Computed values

Compound & Symmetry & Case & Method & Remark & Result \\
\hline
rhombohedral hafnium carbide Hf2C & R-3m, no. 166 & - & Meep, on r2SCAN+D4 & - & wire-grid extinction ratio at 248 nm 32.9 dB; wire-grid transmittance at 248 nm 44 % \\
monoclinic vanadium oxide V2O5 & C2/m, no. 12 & - & Meep, on r2SCAN+rVV10 with the gap of HSE06 & - & wire-grid extinction ratio at 248 nm 17.2 dB; wire-grid transmittance at 248 nm 54 % \\
cubic Ba4Pb3Ti4Nb4O24 & P-43m, no. 215 & - & Meep, on r2SCAN & - & wire-grid extinction ratio at 248 nm 51.6 dB; wire-grid transmittance at 248 nm 41 % \\
Co2AlGe & Fm-3m & - & Meep, on r2SCAN & - & wire-grid extinction ratio at 248 nm 46.2 dB; wire-grid transmittance at 248 nm 38 % \\
Li6Mg2CdSi3Te12 & I-4 & - & Meep, on r2SCAN with the gap of HSE06 & - & wire-grid extinction ratio at 248 nm 63.8 dB; wire-grid transmittance at 248 nm 41 % \\
triclinic strontium lanthanum bismuth selenide SrLa5BiSe7 & P1, no. 1 & - & Meep, on r2SCAN with the gap of HSE06 & - & wire-grid extinction ratio at 248 nm 39.9 dB; wire-grid transmittance at 248 nm 42 % \\
monoclinic Cs4Mg2CdZn3Te8 & C2, no. 5 & - & Meep, on r2SCAN with the gap of HSE06 & - & wire-grid extinction ratio at 248 nm 55.6 dB; wire-grid transmittance at 248 nm 41 % \\
Hg2ZnTe3 & I-4m2 & - & Meep, on r2SCAN with the gap of HSE06 & - & wire-grid extinction ratio at 248 nm 40.7 dB; wire-grid transmittance at 248 nm 42 % \\
Cu4Co3AlO8 & R-3m & - & Meep, on r2SCAN+U with the gap of HSE06 & - & wire-grid extinction ratio at 248 nm 64.7 dB \\
monoclinic titanium vanadium oxide Ti3V2O11 & C2/c, no. 15 & gap: own, wavelength: 248, period: 100, width: 30, height: 150 & Meep, on r2SCAN+U & - & wire-grid extinction ratio at 248 nm 28.6 dB; wire-grid transmittance at 248 nm 44 % \\
orthorhombic Bi2O2S & Pnnm, no. 58 & gap: HSE06, wavelength: 248, period: 100, width: 30, height: 150 & an index that was given by hand & a lower bound, with an index that was given by hand & wire-grid extinction ratio at 248 nm 66.1 dB \\
tetragonal tantalum tungsten palladium selenide Ta4WPd3Se & P4/nmm, no. 129 & - & Meep, on r2SCAN & - & wire-grid extinction ratio at 248 nm 34.7 dB; wire-grid transmittance at 248 nm 46 % \\
Ca3PbTe4 & Pm-3m & gap: G0W0, wavelength: 248, period: 100, width: 30, height: 150 & Meep, on r2SCAN+rVV10 with the gap of G0W0 from r2SCAN & - & wire-grid extinction ratio at 248 nm 44.7 dB; wire-grid transmittance at 248 nm 41 % \\
cubic pyrochlore Bi2Ti2O7 & - & - & Meep, on r2SCAN with the gap of HSE06 & - & wire-grid extinction ratio at 248 nm 38.5 dB; wire-grid transmittance at 248 nm 42 % \\
orthorhombic lanthanum titanium ruthenium nitride La6TiRu2N9 & Immm, no. 71 & gap: HSE06, wavelength: 248, period: 100, width: 30, height: 150 & Meep, on r2SCAN & - & wire-grid extinction ratio at 248 nm 31.3 dB; wire-grid transmittance at 248 nm 46 % \\
orthorhombic barium osmium iridium boride BaOsIrB2 & Fdd2, no. 43 & - & Meep, on r2SCAN & - & wire-grid extinction ratio at 248 nm 30.1 dB; wire-grid transmittance at 248 nm 44 % \\
trigonal lithium silver telluride Li4Ag2Te3 & P-3m1, no. 164 & - & Meep, on r2SCAN+D4 with the gap of HSE06 & - & wire-grid extinction ratio at 248 nm 45.4 dB; wire-grid transmittance at 248 nm 32 % \\
orthorhombic iron titanium niobium oxide FeTi3Nb2O12 & Pmna, no. 53 & gap: HSE06, wavelength: 248, period: 100, width: 30, height: 150 & Meep, on r2SCAN+U with the gap of HSE06 & - & wire-grid extinction ratio at 248 nm 37.9 dB; wire-grid transmittance at 248 nm 44 % \\
cubic silver cadmium phosphide AgCdP & F-43m, no. 216 & - & Meep, on r2SCAN & - & wire-grid extinction ratio at 248 nm 31.0 dB; wire-grid transmittance at 248 nm 48 % \\
Bi6Ti3O14Te & Pnc2 & - & Meep, on r2SCAN with the gap of HSE06 & - & wire-grid extinction ratio at 248 nm 44.9 dB; wire-grid transmittance at 248 nm 36 % \\
cubic strontium tin telluride Sr3SnTe4 & Pm-3m, no. 221 & - & Meep, on r2SCAN+rVV10 with the gap of HSE06 & - & wire-grid extinction ratio at 248 nm 34.1 dB; wire-grid transmittance at 248 nm 44 % \\
CuMnO3 & P-1 & - & Meep, on r2SCAN+U with the gap of HSE06 & - & wire-grid extinction ratio at 248 nm 42.7 dB; wire-grid transmittance at 248 nm 36 % \\
tetragonal Ta-W-Re-Ru compound Ta9WRe3Ru2 & I4mm, no. 107 & - & Meep, on r2SCAN & - & wire-grid extinction ratio at 248 nm 36.0 dB; wire-grid transmittance at 248 nm 47 % \\
orthorhombic rubidium magnesium telluride Rb2Mg3Te4 & Ibam, no. 72 & - & Meep, on r2SCAN+rVV10 with the gap of HSE06 & - & wire-grid extinction ratio at 248 nm 44.2 dB; wire-grid transmittance at 248 nm 34 % \\
cubic V-W compound VW7 & Im-3m, no. 229 & - & Meep, on r2SCAN+rVV10 & - & wire-grid extinction ratio at 248 nm 38.2 dB; wire-grid transmittance at 248 nm 47 % \\
rhombohedral lithium yttrium sulfide LiYS2 & R-3m, no. 166 & - & Meep, on r2SCAN with the gap of HSE06 & - & wire-grid extinction ratio at 248 nm 28.9 dB; wire-grid transmittance at 248 nm 46 % \\
Au3Si4P4H & P3m1 & - & Meep, on r2SCAN & - & wire-grid extinction ratio at 248 nm 35.6 dB; wire-grid transmittance at 248 nm 45 % \\
orthorhombic calcium lanthanum silver sulfide CaLaAgS3 & Pnma, no. 62 & - & Meep, on r2SCAN with the gap of HSE06 & - & wire-grid extinction ratio at 248 nm 44.0 dB; wire-grid transmittance at 248 nm 40 % \\
rhombohedral In2SeS & R3m, no. 160 & - & Meep, on r2SCAN+rVV10 with the gap of HSE06 & - & wire-grid extinction ratio at 248 nm 41.5 dB; wire-grid transmittance at 248 nm 40 % \\
wulfenite (PbMoO4) & - & - & Meep, on r2SCAN+U with the gap of HSE06 & - & wire-grid extinction ratio at 248 nm 17.0 dB; wire-grid transmittance at 248 nm 55 % \\
triclinic magnesium ruthenium oxide MgRu2O8 & P1, no. 1 & - & Meep, on r2SCAN with the gap of HSE06 & - & wire-grid extinction ratio at 248 nm 12.6 dB; wire-grid transmittance at 248 nm 57 % \\
orthorhombic Li2Ba4SrGa2P4H2S2 & Imm2, no. 44 & - & Meep, on r2SCAN with the gap of HSE06 & - & wire-grid extinction ratio at 248 nm 46.2 dB; wire-grid transmittance at 248 nm 41 % \\